W2Nb4C5Si in No. 156
functional: DFT (PBEsol)
bulk modulus: 287 GPa

CuSiSbS in No. 160
functional: PET-OMAD-S (machine-learned potential)
bulk modulus: 66 GPa

Ga2AlPAs2 in I-4m2
functional: PET-OMAD-S (machine-learned potential)
bulk modulus: 69 GPa

Ir-Sn compound Ir7Sn in No. 225
functional: DFT (PBEsol)
bulk modulus: 337 GPa

Ba-Pt compound Ba2Pt3 in No. 164
functional: HSE06 hybrid DFT
bulk modulus: 33 GPa

BaMgS2O8 in No. 164
functional: MACE-MPA-0 (machine-learned potential)
bulk modulus: 56 GPa

gold bismuth oxide AuBiO2 in No. 12
functional: SevenNet-0 (machine-learned potential)
bulk modulus: 50 GPa

Ta-Nb compound TaNb in No. 11
functional: DFT (PBEsol)
bulk modulus: 196 GPa

Cs4ZnAsP in No. 160
functional: DFT (PBEsol)
bulk modulus: 14 GPa

Ba-Cu-In compound BaCu2In in No. 166
functional: PET-OMat-S (machine-learned potential)
bulk modulus: 44 GPa

Mg2La2CuAgP4 in No. 8
functional: PET-OMAD-S (machine-learned potential)
bulk modulus: 76 GPa

La4N2O3 in No. 12
functional: MACE-MPA-0 (machine-learned potential)
bulk modulus: 77 GPa

Al3GaTe2SeS in Cm
functional: rVV10
bulk modulus: 27 GPa

W-Mo-Pt compound WMoPt2 in No. 47
functional: PET-OMat-S (machine-learned potential)
bulk modulus: 272 GPa

Cr-In compound Cr2In in No. 139
functional: PET-OMat-S (machine-learned potential)
bulk modulus: 85 GPa

AuSnBi in F-43m
functional: DFT (PBEsol)
bulk modulus: 75 GPa

Nb-Mo-W compound Nb3MoW in No. 63
functional: DFT (PBEsol)
bulk modulus: 227 GPa

Ag-Pt-Cu-Al compound AgPt3Cu2Al2 in No. 69
functional: HSE06 hybrid DFT
bulk modulus: 183 GPa

Pd-Au-In compound PdAu2In in No. 119
functional: DFT (PBEsol)
bulk modulus: 155 GPa

Zr-Ir-Zn compound ZrIr2Zn in No. 123
functional: HSE12s
bulk modulus: 224 GPa

In2GaBSb2As2 in No. 25
functional: PET-OMAD-S (machine-learned potential)
bulk modulus: 57 GPa

LiAl2S3I in No. 8
functional: PET-MAD-S 1.6 (machine-learned potential)
bulk modulus: 33 GPa

Al5AsSb4 in No. 160
functional: DFT (PBEsol)
bulk modulus: 56 GPa

potassium gold sulfide KAuS2 in No. 127
functional: DFT (PBEsol)
bulk modulus: 27 GPa